Formula  Case  measured  Method  Electron affinity [eV]
galena (lead(II) sulfide)  (1 1 0) surface, film thickness 16.7 Å  PbS (Fm-3m): electron affinity 4.6 eV (300 K)  RPBE  3.46